Calculated properties

We ran rev-vdW-DF2 on an ordered monolayer of the phosphonic acid C18H39O3P (R-PO(OH)2 → RPO3H* + ½ H2, R = octadecyl) on pristine NiAl(110) (4.33 molecules per nm², 1 per cell) (remark: not checked against measurements) and found that its energy change per molecule on reaction of the gas with the uncoated surface (negative if energy is released) is -3.77 eV, its area-normalised energy of reaction between the uncoated substrate and the vapour (negative when exothermic) is -16.3 eV/nm² and its work function of the unfunctionalized surface is 4.96 eV.
We ran rev-vdW-DF2 on an ordered monolayer of the carboxylic acid C7H5F9O2 (R-COOH → RCOO* + H*, R = 1H,1H,2H,2H-perfluorohexyl, H* on a surface anion) on pristine m-HfO2(001) (3.79 molecules per nm², 1 per cell) (remark: not checked against measurements; the surface may rebuild to a lower form; includes a rearrangement of the surface) and found that its energy change per molecule on reaction of the gas with the uncoated surface (negative if energy is released) is -2.80 eV and its area-normalised energy of reaction between the uncoated substrate and the vapour (negative when exothermic) is -10.6 eV/nm².
When an ordered monolayer of the phosphonic acid C10H6F17O3P (R-PO(OH)2 → RPO3H* + ½ H2, R = 1H,1H,2H,2H-perfluorodecyl) on pristine Ni(111) (3.21 molecules per nm², 1 per cell) is calculated with BEEF-vdW on rev-vdW-DF2 geometries (remark: not checked against measurements), the energy change per molecule on reaction of the gas with the uncoated surface (negative if energy is released) is -1.87 eV and the work function of the unfunctionalized surface is 5.28 eV.
When an ordered monolayer of the silanetriol C11H27NO3Si (O-H* + R-Si(OH)3 → O-Si(OH)2R* + H2O, R = 11-aminoundecyl) on α-quartz SiO2(0001) with a surface concentration of geminal silanols of 9.7 × 10¹⁴ cm⁻² (3.25 molecules per nm², 2 per cell) is calculated with rev-vdW-DF2 (remark: not checked against measurements; the silanes aren't cross-linked), the energy change per molecule on reaction of the gas with the uncoated surface (negative if energy is released) is -1.38 eV and the area-normalised energy of reaction between the uncoated substrate and the vapour (negative when exothermic) is -4.5 eV/nm².
We ran BEEF-vdW on rev-vdW-DF2 geometries on an ordered monolayer of the phosphonic acid C6H7O3P (R-PO(OH)2 → RPO3H* + ½ H2, R = phenyl) on bare β-Mo2N(001) (3.69 molecules per nm², 2 per cell) (remark: not checked against measurements; r2SCAN+rVV10's magnetism here may be an artefact; the uncoated surface has a lower, rebuilt form; protons moved, so the layer isn't quite the equation's product) and found that its energy change per molecule on reaction of the gas with the uncoated surface (negative if energy is released) is -3.04 eV.
When an ordered monolayer of the carboxylic acid C7HF5O2 (R-COOH → RCOO* + ½ H2, R = pentafluorophenyl) on pristine Ta(110) (3.26 molecules per nm², 2 per cell) is calculated with r2SCAN+rVV10 on rev-vdW-DF2 geometries (remark: not checked against measurements; a carboxylate has bent over, and binds through its carbon too), the energy change per molecule on reaction of the gas with the uncoated surface (negative if energy is released) is -4.53 eV.
When an ordered monolayer of the phosphonic acid C6H7O3P (R-PO(OH)2 → RPO3H* + ½ H2, R = phenyl) on pristine Ir(111) (3.93 molecules per nm², 2 per cell) is calculated with optB88-vdW on rev-vdW-DF2 geometries (remark: not checked against measurements; a thicker slab probably binds a little more strongly), the energy change per molecule on reaction of the gas with the uncoated surface (negative if energy is released) is -1.89 eV.
We ran r2SCAN+rVV10 on rev-vdW-DF2 geometries on an ordered monolayer of the sulfonic acid C10H5F17O3S (R-SO3H → RSO3* + H*, R = 1H,1H,2H,2H-perfluorodecyl, H* on a surface anion) on clean rutile GeO2 (110) surface (3.74 molecules per nm², 2 per cell) (remark: not checked against measurements; sensitive to the slab's thickness) and found that its energy change per molecule on reaction of the gas with the uncoated surface (negative if energy is released) is -3.09 eV.
When an ordered monolayer of the phosphonic acid C18H39O3P (R-PO(OH)2 → RPO3* + H2, R = octadecyl) on bare Ag(111) (3.47 molecules per nm², 1 per cell) is calculated with rev-vdW-DF2 (remark: not checked against measurements), the energy change per molecule on reaction of the gas with the uncoated surface (negative if energy is released) is -1.29 eV, the area-normalised energy of reaction between the uncoated substrate and the vapour (negative when exothermic) is -4.5 eV/nm² and the work function of the unfunctionalized surface is 4.76 eV.
When an ordered monolayer of the carboxylic acid C5H10O2 (R-COOH → RCOO* + ½ H2, R = butyl) on bare Nb(110) (5.21 molecules per nm², 2 per cell) is calculated with optB88-vdW on rev-vdW-DF2 geometries (remark: not checked against measurements; a carboxylate has bent over, and binds through its carbon too), the energy change per molecule on reaction of the gas with the uncoated surface (negative if energy is released) is -3.43 eV.
When an ordered monolayer of the amine C12H27N (R-NH2 → RNH2*, R = dodecyl) on bare WC(0001), ending in W (4.55 molecules per nm², 1 per cell) is calculated with optB88-vdW on rev-vdW-DF2 geometries (remark: not checked against measurements), the energy change per molecule on reaction of the gas with the uncoated surface (negative if energy is released) is -2.46 eV.
We ran BEEF-vdW on rev-vdW-DF2 geometries on an ordered monolayer of the phosphonic acid C8H19O3P (R-PO(OH)2 → RPO3H* + H*, R = octyl, H* on a surface anion) on bare RuO2(110) (5.1 molecules per nm², 2 per cell) (remark: not checked against measurements; r2SCAN+rVV10's magnetism here may be an artefact; not every molecule is bonded to the surface; protons moved, so the layer isn't quite the equation's product; without spin, though the layer may be magnetic) and found that its energy change per molecule on reaction of the gas with the uncoated surface (negative if energy is released) is -2.30 eV.
We ran optB88-vdW on rev-vdW-DF2 geometries on an ordered monolayer of the carboxylic acid C7H5F9O2 (R-COOH → RCOO* + ½ H2, R = 1H,1H,2H,2H-perfluorohexyl) on bare W(110) (2.83 molecules per nm², 1 per cell) (remark: not checked against measurements; a carboxylate has bent over, and binds through its carbon too) and found that its energy change per molecule on reaction of the gas with the uncoated surface (negative if energy is released) is -2.82 eV.
When an ordered monolayer of the thiol C6HF5S (R-SH → RS* + H*, R = pentafluorophenyl, H* on a surface anion) on clean rutile SnO2 (110) surface (3.11 molecules per nm², 2 per cell) is calculated with optB88-vdW on rev-vdW-DF2 geometries (remark: not checked against measurements; sensitive to the slab's thickness), the energy change per molecule on reaction of the gas with the uncoated surface (negative if energy is released) is -2.22 eV.
We ran rev-vdW-DF2 on an ordered monolayer of the phosphonic acid C18H39O3P (R-PO(OH)2 → RPO3* + H2, R = octadecyl) on pristine Rh(111) (4.02 molecules per nm², 1 per cell) (remark: not checked against measurements) and found that its energy change per molecule on reaction of the gas with the uncoated surface (negative if energy is released) is -2.29 eV, its area-normalised energy of reaction between the uncoated substrate and the vapour (negative when exothermic) is -9.2 eV/nm² and its work function of the unfunctionalized surface is 5.47 eV.
When an ordered monolayer of the carboxylic acid C5H10O2 (R-COOH → RCOO* + H*, R = butyl, H* on a surface anion) on bare tetragonal SrTiO3(001), TiO2-ended (3.3 molecules per nm², 1 per cell) is calculated with rev-vdW-DF2 (remark: not checked against measurements), the energy change per molecule on reaction of the gas with the uncoated surface (negative if energy is released) is -2.52 eV and the area-normalised energy of reaction between the uncoated substrate and the vapour (negative when exothermic) is -8.3 eV/nm².
When an ordered monolayer of the sulfonic acid C8H18O3S (R-SO3H → RSO3* + ½ H2, R = octyl) on pristine Pt(111) (3.75 molecules per nm², 1 per cell) is calculated with BEEF-vdW on rev-vdW-DF2 geometries (remark: not checked against measurements), the energy change per molecule on reaction of the gas with the uncoated surface (negative if energy is released) is -0.59 eV and the work function of the unfunctionalized surface is 5.92 eV.
When an ordered monolayer of C6H6O (R-OH → RO* + H*, R = phenyl, H* on a surface anion) on pristine AlN(10-10) (2.59 molecules per nm², 2 per cell) is calculated with optB88-vdW on rev-vdW-DF2 geometries (remark: not checked against measurements), the energy change per molecule on reaction of the gas with the uncoated surface (negative if energy is released) is -4.08 eV.
When an ordered monolayer of the carboxylic acid C19H38O2 (R-COOH → RCOO* + ½ H2, R = octadecyl) on bare Ru(0001) (5.29 molecules per nm², 1 per cell) is calculated with optB88-vdW on rev-vdW-DF2 geometries (remark: not checked against measurements), the energy change per molecule on reaction of the gas with the uncoated surface (negative if energy is released) is -3.39 eV.
We ran r2SCAN+rVV10 on rev-vdW-DF2 geometries on an ordered monolayer of the carboxylic acid C7H5F9O2 (R-COOH → RCOO* + H*, R = 1H,1H,2H,2H-perfluorohexyl, H* on a surface anion) on clean rutile TiO2 (110) surface (2.09 molecules per nm², 2 per cell) (remark: not checked against measurements; sensitive to the slab's thickness) and found that its energy change per molecule on reaction of the gas with the uncoated surface (negative if energy is released) is -2.62 eV.
We ran r2SCAN+rVV10 on rev-vdW-DF2 geometries on an ordered monolayer of the phosphonic acid C12H24F3O3P (R-PO(OH)2 → RPO3H* + ½ H2, R = 12,12,12-trifluorododecyl) on pristine RuAl(110) (3.19 molecules per nm², 2 per cell) (remark: not checked against measurements; r2SCAN+rVV10's magnetism here may be an artefact) and found that its energy change per molecule on reaction of the gas with the uncoated surface (negative if energy is released) is -3.05 eV and its work function of the unfunctionalized surface is 4.82 eV.
We ran optB88-vdW on rev-vdW-DF2 geometries on an ordered monolayer of the carboxylic acid C7H5F9O2 (R-COOH → RCOO* + ½ H2, R = 1H,1H,2H,2H-perfluorohexyl) on pristine Cu(100) (3.16 molecules per nm², 1 per cell) (remark: not checked against measurements) and found that its energy change per molecule on reaction of the gas with the uncoated surface (negative if energy is released) is -1.64 eV.
When an ordered monolayer of the phosphonic acid C10H6F17O3P (R-PO(OH)2 → RPO3H* + H*, R = 1H,1H,2H,2H-perfluorodecyl, H* on a surface anion) on bare monoclinic ZrO2(001) (1.86 molecules per nm², 1 per cell) is calculated with optB88-vdW on rev-vdW-DF2 geometries (remark: not checked against measurements; the surface may rebuild to a lower form; protons moved, so the layer isn't quite the equation's product; includes a rearrangement of the surface; the reference surface relaxed to a lower form), the energy change per molecule on reaction of the gas with the uncoated surface (negative if energy is released) is -5.19 eV.
When an ordered monolayer of the carboxylic acid C7H6O2 (R-COOH → RCOO* + H*, R = phenyl, H* on a surface anion) on pristine GaN(10-10) (4.06 molecules per nm², 2 per cell) is calculated with rev-vdW-DF2 (remark: not checked against measurements), the energy change per molecule on reaction of the gas with the uncoated surface (negative if energy is released) is -3.41 eV and the area-normalised energy of reaction between the uncoated substrate and the vapour (negative when exothermic) is -13.8 eV/nm².
When an ordered monolayer of the carboxylic acid C9H18O2 (R-COOH → RCOO* + H*, R = octyl, H* on a surface anion) on bare ZnO(10-10) in the wurtzite structure (4.47 molecules per nm², 3 per cell) is calculated with rev-vdW-DF2 (remark: not checked against measurements), the energy change per molecule on reaction of the gas with the uncoated surface (negative if energy is released) is -2.54 eV and the area-normalised energy of reaction between the uncoated substrate and the vapour (negative when exothermic) is -11.4 eV/nm².
We ran rev-vdW-DF2 on an ordered monolayer of the thiol C6H6S (R-SH → RS* + ½ H2, R = phenyl) on bare TiC(100) (3.57 molecules per nm², 1 per cell) (remark: not checked against measurements) and found that its energy change per molecule on reaction of the gas with the uncoated surface (negative if energy is released) is -1.14 eV, its area-normalised energy of reaction between the uncoated substrate and the vapour (negative when exothermic) is -4.1 eV/nm² and its work function of the unfunctionalized surface is 4.68 eV.
We ran rev-vdW-DF2 on an ordered monolayer of the carboxylic acid C19H38O2 (R-COOH → RCOO* + ½ H2, R = octadecyl) on adsorbate-free θ-phase TaN(0001) with Ta as the top layer (3.84 molecules per nm², 2 per cell) (remark: not checked against measurements; the uncoated surface has a lower, rebuilt form; a carboxylate has bent over, and binds through its carbon too; a packing with broken molecules is lower, so the layer may not last) and found that its energy change per molecule on reaction of the gas with the uncoated surface (negative if energy is released) is -4.70 eV and its area-normalised energy of reaction between the uncoated substrate and the vapour (negative when exothermic) is -18.1 eV/nm².
When an ordered monolayer of the alcohol C4H10O (R-OH → RO* + H*, R = butyl, H* on a surface anion) on bare β-Ga2O3(010) (4.37 molecules per nm², 3 per cell) is calculated with optB88-vdW on rev-vdW-DF2 geometries (remark: not checked against measurements; the uncoated surface has a lower, rebuilt form; includes a rearrangement of the surface), the energy change per molecule on reaction of the gas with the uncoated surface (negative if energy is released) is -2.27 eV.
We ran optB88-vdW on rev-vdW-DF2 geometries on an ordered monolayer of the alkene C8H8 (Ge-H* + R-CH=CH2 → Ge-CH2CH2R*, R = phenyl) on hydrogen-terminated germanium (111) surface with a single hydrogen atom on every outermost germanium atom (4.81 molecules per nm², 2 per cell) (remark: not checked against measurements) and found that its energy change per molecule on reaction of the gas with the uncoated surface (negative if energy is released) is -1.58 eV.
When an ordered monolayer of the phosphonic acid C11H26NO3P (R-PO(OH)2 → RPO3H* + ½ H2, R = 11-aminoundecyl) on pristine Co(0001) (3.81 molecules per nm², 1 per cell) is calculated with r2SCAN+rVV10 on rev-vdW-DF2 geometries (remark: not checked against measurements), the energy change per molecule on reaction of the gas with the uncoated surface (negative if energy is released) is -2.84 eV and the work function of the unfunctionalized surface is 5.12 eV.
When an ordered monolayer of the phosphonic acid C4H11O3P (R-PO(OH)2 → RPO3H* + ½ H2, R = butyl) on pristine Al(111) (4.84 molecules per nm², 1 per cell) is calculated with rev-vdW-DF2 (remark: not checked against measurements; a thicker slab binds a little more weakly), the energy change per molecule on reaction of the gas with the uncoated surface (negative if energy is released) is -2.68 eV and the area-normalised energy of reaction between the uncoated substrate and the vapour (negative when exothermic) is -13.0 eV/nm².
We ran r2SCAN+rVV10 on rev-vdW-DF2 geometries on an ordered monolayer of the amine C18H39N (R-NH2 → RNH2*, R = octadecyl) on pristine Au(111) (4.58 molecules per nm², 1 per cell) (remark: not checked against measurements; without the herringbone reconstruction) and found that its energy change per molecule on reaction of the gas with the uncoated surface (negative if energy is released) is -2.01 eV and its work function of the unfunctionalized surface is 5.25 eV.